{"formula": "intermetallic NiBe", "sg": "Pm-3m", "xc": "r2SCAN", "ε′(633 nm)": -4.9, "ε2 at 633 nm": 17}
{"formula": "intermetallic AgZn6Al", "sg": "P4/mmm", "xc": "r2SCAN", "ε′(633 nm)": -37, "ε2 at 633 nm": 13}
{"formula": "intermetallic Sr2CuSn6", "sg": "Amm2", "xc": "r2SCAN", "ε′(633 nm)": -3.5, "ε2 at 633 nm": 18}
{"formula": "intermetallic CaHg3", "sg": "P6_3/mmc", "xc": "r2SCAN", "ε′(633 nm)": -7.7, "ε2 at 633 nm": 19}
{"formula": "intermetallic SrTl2", "sg": "P6_3/mmc", "xc": "r2SCAN", "ε′(633 nm)": -10, "ε2 at 633 nm": 34}
{"formula": "Au8Ga2Ge", "sg": "C2/m", "xc": "r2SCAN", "ε′(633 nm)": -19, "ε2 at 633 nm": 20}
{"formula": "intermetallic Mg3Pd4Al7", "sg": "C2/m", "xc": "r2SCAN", "ε′(633 nm)": -14, "ε2 at 633 nm": 22}
{"formula": "chromium manganese cobalt silicide CrMnCoSi", "sg": "F-43m", "xc": "r2SCAN", "ε′(633 nm)": 18, "ε2 at 633 nm": 13}
{"formula": "intermetallic Sr4RhGa3", "sg": "Pmm2", "xc": "r2SCAN", "ε′(633 nm)": -1.5, "ε2 at 633 nm": 13}
{"formula": "strontium iridium germanide Sr2Ir3Ge5", "sg": "Ibam", "xc": "r2SCAN", "ε′(633 nm)": 1.5, "ε2 at 633 nm": 15}
{"formula": "intermetallic ScTiAl2", "sg": "P4/mmm", "xc": "r2SCAN", "ε′(633 nm)": 0.82, "ε2 at 633 nm": 20}
{"formula": "Sr2Y2Bi2P", "sg": "I4/mmm", "xc": "r²SCAN+rVV10", "ε′(633 nm)": 9.8, "ε2 at 633 nm": 8.1}